Compound	Symmetry	Case	Theory	Result	experimental value
Heusler MnCo2Sn	-	-	DFT (LDA)	density of states within about 0.4 eV of the Fermi level 0.518 states/eV per atom; spin polarisation near the Fermi level 29.70 %; largest spin moment on one atom 3.163 μB	ordered moment 3.6 μB (L2_1, for Mn)
ordered ZrSi0.5Ge0.5	#14	2 + 2 superlattice	MS-PBEl	density of states within about 0.4 eV of the Fermi level 0.300 states/eV per atom	-
ordered Hf1.5Zr1.5N	#155	1 + 1 superlattice	WC	density of states within about 0.4 eV of the Fermi level 0.735 states/eV per atom	-
Sc3Sb2Te	#164	-	DFT-r2SCAN	density of states within about 0.4 eV of the Fermi level 0.425 states/eV per atom	-
Zr2Ti2Ag	#65	1 + 1 superlattice	DFT-HSE06	density of states within about 0.4 eV of the Fermi level 0.797 states/eV per atom	-
Pd4Ag2ZnHg	#47	3 + 3 superlattice	DFT-HSE06	density of states within about 0.4 eV of the Fermi level 0.189 states/eV per atom	-
TaTi	P-6m2	3 + 3 superlattice	DFT-PBEsol	density of states within about 0.4 eV of the Fermi level 1.367 states/eV per atom	-
TiVB2	Pmc21	2 + 2 superlattice	DFT-r2SCAN	density of states within about 0.4 eV of the Fermi level 0.405 states/eV per atom	-